[r2SCAN meta-GGA] CaIrIn2Ga2 [Pmma]: electric field gradient Vzz at Ir = 3.08 ×10²¹ V/m², asymmetry parameter of the electric field gradient at Ir = 0.17
[r2SCAN+rVV10] BaAgAuTe2 [Cmme]: electric field gradient Vzz at Au = -35.8 ×10²¹ V/m², asymmetry parameter of the electric field gradient at Au = 0.51, unsigned quadrupole coupling constant (QCC) of Au = 473 MHz, max. NQR freq. (Au) = 247 MHz
[r2SCAN meta-GGA] SrLaPdPt [#38]: electric field gradient Vzz at Pt = 18.2 ×10²¹ V/m², asymmetry parameter of the electric field gradient at Pt = 0.81
[r2SCAN meta-GGA] BaSrIrO4 [#107]: electric field gradient Vzz at Ir = -14.6 ×10²¹ V/m², asymmetry parameter of the electric field gradient at Ir = 0.00, unsigned quadrupole coupling constant (QCC) of Ir = 287 MHz, max. NQR freq. (Ir) = 144 MHz
[r2SCAN meta-GGA] ScAu4 [#87]: electric field gradient Vzz at Au = -7.64 ×10²¹ V/m², asymmetry parameter of the electric field gradient at Au = 0.51
[r2SCAN meta-GGA] Ca2Cu4AuAs3 [#115]: electric field gradient Vzz at Au = 10.7 ×10²¹ V/m², asymmetry parameter of the electric field gradient at Au = 0.00
[r2SCAN meta-GGA] Y2Pt6GaB [#166]: electric field gradient Vzz at Pt = -21.4 ×10²¹ V/m², asymmetry parameter of the electric field gradient at Pt = 0.19
[r2SCAN+rVV10] CsK2Au3Bi2 [#166]: electric field gradient Vzz at Au = -35.6 ×10²¹ V/m², asymmetry parameter of the electric field gradient at Au = 0.19, unsigned quadrupole coupling constant (QCC) of Au = 470 MHz, max. NQR freq. (Au) = 237 MHz
[r2SCAN meta-GGA] Y3Sc3IrGe2 [#38]: electric field gradient Vzz at Ir = 7.15 ×10²¹ V/m², asymmetry parameter of the electric field gradient at Ir = 0.35, unsigned quadrupole coupling constant (QCC) of Ir = 141 MHz, max. NQR freq. (Ir) = 72.0 MHz, asymmetry parameter of the electric field gradient at Ge = 0.19
[r2SCAN meta-GGA] LiPaIr [#129]: electric field gradient Vzz at Ir = -52.9 ×10²¹ V/m², asymmetry parameter of the electric field gradient at Ir = 0.00, unsigned quadrupole coupling constant (QCC) of Ir = 1044 MHz, max. NQR freq. (Ir) = 522 MHz
[r2SCAN meta-GGA] BaPtAl [#62]: electric field gradient Vzz at Pt = 9.06 ×10²¹ V/m², asymmetry parameter of the electric field gradient at Pt = 0.21
[r2SCAN+rVV10] CsRb2IrBr6 [#59]: electric field gradient Vzz at Ir = 1.13 ×10²¹ V/m², asymmetry parameter of the electric field gradient at Ir = 0.05, unsigned quadrupole coupling constant (QCC) of Ir = 22.3 MHz, max. NQR freq. (Ir) = 11.2 MHz
[r2SCAN meta-GGA] CaPtAu [#74]: electric field gradient Vzz at Pt = -26.9 ×10²¹ V/m², asymmetry parameter of the electric field gradient at Pt = 0.08
[r2SCAN meta-GGA] Pd8Pt2Sb [#12]: electric field gradient Vzz at Pt = -6.07 ×10²¹ V/m², asymmetry parameter of the electric field gradient at Pt = 0.15
[r2SCAN+rVV10] TlHgBr5 [C2/c]: electric field gradient Vzz at Hg = 16.0 ×10²¹ V/m², asymmetry parameter of the electric field gradient at Hg = 0.85, unsigned quadrupole coupling constant (QCC) of Hg = 149 MHz, max. NQR freq. (Hg) = 83.2 MHz
[r2SCAN+rVV10] Th2OsI2 [#166]: electric field gradient Vzz at Os = -17.7 ×10²¹ V/m², asymmetry parameter of the electric field gradient at Os = 0.00
[r2SCAN meta-GGA] Gd3Pt2Tl3 [#189]: electric field gradient Vzz at Pt = 24.7 ×10²¹ V/m², asymmetry parameter of the electric field gradient at Pt = 0.01
[r2SCAN meta-GGA] ZnIrSbO6 [#102]: electric field gradient Vzz at Ir = 26.4 ×10²¹ V/m², asymmetry parameter of the electric field gradient at Ir = 0.05
[r2SCAN meta-GGA] CaLaNi2Pt6B2 [#65]: electric field gradient Vzz at B = 0.27 ×10²¹ V/m², unsigned quadrupole coupling constant (QCC) of B = 0.263 MHz, max. NQR freq. (B) = 0.150 MHz
[r2SCAN meta-GGA] La4Ag2C [#12]: electric field gradient Vzz at C = -0.68 ×10²¹ V/m², asymmetry parameter of the electric field gradient at C = 0.15
[r2SCAN+rVV10] NiIrTe4 [#10]: electric field gradient Vzz at Ir = 9.08 ×10²¹ V/m², asymmetry parameter of the electric field gradient at Ir = 0.60
[r2SCAN meta-GGA] La8Au2Al [#44]: electric field gradient Vzz at Au = -6.54 ×10²¹ V/m², asymmetry parameter of the electric field gradient at Au = 0.81, unsigned quadrupole coupling constant (QCC) of Au = 86.5 MHz, max. NQR freq. (Au) = 47.7 MHz
[r2SCAN meta-GGA] Y3Mg3Ir2Ag [#189]: electric field gradient Vzz at Ir = 16.3 ×10²¹ V/m², asymmetry parameter of the electric field gradient at Ir = 0.00, unsigned quadrupole coupling constant (QCC) of Ir = 321 MHz, max. NQR freq. (Ir) = 161 MHz
[r2SCAN meta-GGA] Sc3AgAu [#63]: electric field gradient Vzz at Au = -5.40 ×10²¹ V/m², asymmetry parameter of the electric field gradient at Au = 0.16, unsigned quadrupole coupling constant (QCC) of Au = 71.4 MHz, max. NQR freq. (Au) = 35.8 MHz
[r2SCAN meta-GGA] Zr4RhIr [#97]: electric field gradient Vzz at Ir = -16.4 ×10²¹ V/m², asymmetry parameter of the electric field gradient at Ir = 0.00, unsigned quadrupole coupling constant (QCC) of Ir = 324 MHz, max. NQR freq. (Ir) = 162 MHz
[r2SCAN+rVV10] RbAg2OsBr8 [P-1]: electric field gradient Vzz at Os = 15.6 ×10²¹ V/m², asymmetry parameter of the electric field gradient at Os = 0.09, unsigned quadrupole coupling constant (QCC) of Os = 325 MHz, max. NQR freq. (Os) = 163 MHz
[r2SCAN+rVV10] AuInBi [#12]: electric field gradient Vzz at Au = 10.9 ×10²¹ V/m², asymmetry parameter of the electric field gradient at Au = 0.02, unsigned quadrupole coupling constant (QCC) of Au = 144 MHz, max. NQR freq. (Au) = 71.8 MHz
[r2SCAN meta-GGA] CaPtBi [P63mc]: electric field gradient Vzz at Pt = 8.36 ×10²¹ V/m², asymmetry parameter of the electric field gradient at Pt = 0.00
[r2SCAN meta-GGA] CaYCuAu [#38]: electric field gradient Vzz at Au = 16.6 ×10²¹ V/m², asymmetry parameter of the electric field gradient at Au = 0.00
[r2SCAN meta-GGA] HfAuGe2 [#129]: electric field gradient Vzz at Hf = -0.20 ×10²¹ V/m², unsigned quadrupole coupling constant (QCC) of Hf = 16.6 MHz, max. NQR freq. (Hf) = 3.56 MHz, electric field gradient Vzz at Au = 6.99 ×10²¹ V/m², asymmetry parameter of the electric field gradient at Au = 0.00
[r2SCAN+rVV10] Sm3Au3Sb4 [#220]: electric field gradient Vzz at Au = 0.24 ×10²¹ V/m², asymmetry parameter of the electric field gradient at Au = 0.00, unsigned quadrupole coupling constant (QCC) of Au = 3.16 MHz, max. NQR freq. (Au) = 1.58 MHz
[r2SCAN meta-GGA] RbAu(SO4)2 [#2]: electric field gradient Vzz at Au = 7.70 ×10²¹ V/m², asymmetry parameter of the electric field gradient at Au = 0.38